DFT results

crystal & system & method & remark & result \\
\hline
a-InGaZnO (In:Ga:Zn = 1:4:1) & O atom (bonded to 2 In, 1 Ga and 1 Zn; 3.21 Å from the defect) at interstitial H (charge -1; as H on metal; nearest metals In at 1.9 Å, Ga at 1.9 Å, Zn at 2.6 Å, Ga at 2.8 Å and Zn at 3.1 Å) & HSE06 on r2SCAN geometries & such values missed their lab check; a learned potential made the glass; usually not the lowest form at this charge; includes a lasting rearrangement of the glass & quadrupole coupling C_Q of ¹⁷O -2.43 MHz \\
a-InGaZnO (In:Ga:Zn = 5:1:6) & O atom (bonded to 1 In, 1 Ga and 2 Zn; 2.82 Å from the defect) at an O vacancy with one H 2.0 Å away (charge -1; as H on metal; the missing O was bonded to 1 In, 1 Ga and 1 Zn; the metals nearest to the vacant site are Zn at 1.6 Å, Ga at 1.7 Å, In at 2.3 Å, Zn at 3.4 Å and In at 3.4 Å) & r2SCAN meta-GGA & such values missed their lab check; a learned potential made the glass; it may ionize in a larger cell; metals trap two of the electrons, and in HSE06 such forms are almost never as stable as charge +1 & quadrupole coupling C_Q of ¹⁷O 2.23 MHz; field-gradient asymmetry η 0.42 \\
a-InGaZnO4 model prepared by cooling at 270 K/ps & O atom (neighbours Ga at 1.84 Å (which has 4 O), Zn at 1.99 Å (4 O), Zn at 2.04 Å (4 O); 1.84 Å from the defect) at an O vacancy with one H 4.0 Å away (charge +1; as H on metal; the missing O was bonded to 1 In and 2 Zn; the metals nearest to the vacant site are Zn at 1.8 Å, In at 2.2 Å, Zn at 2.3 Å, In at 2.8 Å and Ga at 3.1 Å) & HSE06 on r2SCAN geometries & such values missed their lab check; a learned potential made the glass; includes a lasting rearrangement of the glass; the sign means little, as η is near 1 & quadrupole coupling C_Q of ¹⁷O 2.75 MHz; field-gradient asymmetry η 0.92 \\
a-InGaZnO (In:Ga:Zn = 10:1:1) & O atom (bonded to 3 In; 3.04 Å from the defect) at an O vacancy with one H 3.1 Å away (charge -1; as H on metal; the missing O was bonded to 4 In; the metals nearest to the vacant site are In at 1.7 Å, In at 1.9 Å, In at 2.2 Å, In at 3.1 Å and In at 3.7 Å) & HSE06 on r2SCAN geometries & such values missed their lab check; a learned potential made the glass; it may ionize in a larger cell; metals trap two of the electrons, and in HSE06 such forms are almost never as stable as charge +1 & quadrupole coupling C_Q of ¹⁷O -4.38 MHz \\
a-InGaZnO (In:Ga:Zn = 1:3:6) & O atom (bonded to 1 In and 2 Zn; to 1 In and 3 Zn without the defect; 2.73 Å from the defect) at an O vacancy (charge +2; the missing O was bonded to 1 Ga and 3 Zn; nearest metals Zn at 2.2 Å, Ga at 2.3 Å, Zn at 2.5 Å, Zn at 2.6 Å and Ga at 3.1 Å) & LAK on r2SCAN geometries & such values missed their lab check; a learned potential made the glass; includes a lasting rearrangement of the glass & quadrupole coupling C_Q of ¹⁷O 4.04 MHz \\
a-InZnO (In:Zn = 2:1) & O atom (neighbours Zn at 1.90 Å (which has 4 O), Zn at 2.08 Å (4 O), In at 2.17 Å (5 O), In at 2.47 Å (5 O); 2.8 Å from the defect) at interstitial H (charge -1; as H on metal; nearest metals In at 1.9 Å, In at 2.0 Å, Zn at 2.9 Å, In at 3.1 Å and In at 3.1 Å) & HSE06 on r2SCAN geometries & such values missed their lab check; a learned potential made the glass; usually not the lowest form at this charge & quadrupole coupling C_Q of ¹⁷O 2.75 MHz; field-gradient asymmetry η 0.53 \\
a-InZnO (In:Zn = 1:2) & O atom (bonded to 1 In and 3 Zn; 2.93 Å from the defect) at an O vacancy (charge +2; the missing O was bonded to 1 In and 3 Zn; nearest metals Zn at 2.0 Å, Zn at 2.1 Å, Zn at 2.5 Å, In at 2.8 Å and In at 2.9 Å) & r2SCAN meta-GGA & such values missed their lab check; a learned potential made the glass; includes a lasting rearrangement of the glass & quadrupole coupling C_Q of ¹⁷O -2.50 MHz; field-gradient asymmetry η 0.53 \\
a-InGaZnO (In:Ga:Zn = 2:3:1) & O atom (bonded to 2 Ga and 1 Zn; 2.84 Å from the defect) at an O vacancy holding two H (charge +2; as one H on metal and a hydroxyl; the missing O was bonded to 1 In and 2 Ga; nearest metals Ga at 1.9 Å, In at 2.1 Å, Ga at 2.5 Å, In at 3.1 Å and Ga at 3.5 Å) & LAK on r2SCAN geometries & such values missed their lab check; a learned potential made the glass & quadrupole coupling C_Q of ¹⁷O 5.16 MHz \\
a-InGaZnO (In:Ga:Zn = 4:1:1) & O atom (bonded to 3 In and 1 Zn; 3.56 Å from the defect) at an O vacancy with one H 3.6 Å away (charge -1; as H on metal; the missing O was bonded to 2 In, 1 Ga and 1 Zn; the metals nearest to the vacant site are Zn at 1.8 Å, In at 1.8 Å, Zn at 2.5 Å, In at 2.7 Å and In at 3.5 Å) & HSE06 on r2SCAN geometries & such values missed their lab check; a learned potential made the glass; it may ionize in a larger cell; metals trap two of the electrons, and in HSE06 such forms are almost never as stable as charge +1 & quadrupole coupling C_Q of ¹⁷O 2.96 MHz \\
a-InGaZnO (In:Ga:Zn = 2:1:1) & O atom (neighbours Ga at 1.84 Å (which has 4 O), In at 2.15 Å (5 O), In at 2.16 Å (6 O); 3.11 Å from the defect) at an O vacancy with one H 2.1 Å away (charge -1; as H on metal; the missing O was bonded to 2 In and 1 Ga; the metals nearest to the vacant site are Ga at 1.5 Å, In at 1.7 Å, In at 2.3 Å, Ga at 3.8 Å and In at 3.9 Å) & r2SCAN meta-GGA & such values missed their lab check; a learned potential made the glass; metals trap two of the electrons, and in HSE06 such forms are almost never as stable as charge +1 & quadrupole coupling C_Q of ¹⁷O -4.01 MHz; field-gradient asymmetry η 0.77 \\
a-GaZnO (Ga:Zn = 1:2) & O atom (neighbours Zn at 1.89 Å (which has 4 O), Zn at 1.92 Å (4 O), Zn at 1.94 Å (3 O), Zn at 2.14 Å (4 O); 3.03 Å from the defect) at interstitial H (charge -1; as H on metal; nearest metals Zn at 1.6 Å, Zn at 2.0 Å, Zn at 2.7 Å, Zn at 2.9 Å and Zn at 3.0 Å) & HSE06 on r2SCAN geometries & such values missed their lab check; a learned potential made the glass; usually not the lowest form at this charge; includes a lasting rearrangement of the glass; the sign means little, as η is near 1 & quadrupole coupling C_Q of ¹⁷O -3.53 MHz; field-gradient asymmetry η 0.96 \\
a-InGaZnO (In:Ga:Zn = 1:1:4) & O atom (bonded to 1 Ga and 3 Zn at 1.86 to 2.10 Å), defect-free, quenched sample 5 & HSE06 on r2SCAN geometries & such values missed their lab check; a learned potential made the glass & quadrupole coupling C_Q of ¹⁷O 4.34 MHz \\